Calculated properties

(CH3)3CNH2(a) → CH3C(CH3)CH3(a) + NH2(a), HfN(100), Hf/N termination was studied in rev-vdW-DF2, where its C–N distance in the transition state, breaking bond equals 2.26 Å, its rigid-slab imaginary frequency at the first-order saddle point, given as a positive number equals 246 1/cm, its net Bader charge of the adsorbate at the transition state equals -0.57 e and its ΔZPE‡ (forward) equals -0.20 eV.